Simulation summary

With optB88-vdW//rev-vdW-DF2, we obtain for the reaction Ru(cymene)(tmm)* + O* → Ru(tmm)* + cyclo[C(CH(CH3)2)CH(O)CHC(CH3)CHCH]* on Ru(0001) (cymene: p-cymene, tmm: trimethylenemethane) (remark: this method puts whole depositions too far uphill) a reaction energy with each species adsorbed separately of -1.29 eV. With RPBE//rev-vdW-DF2, we obtain for CH₂CHCCH₂* + O* -> CH₂CHCCH* + OH* on Mo (110) (remark: not checked against measurements) a reaction energy with each species adsorbed separately of 0.42 eV.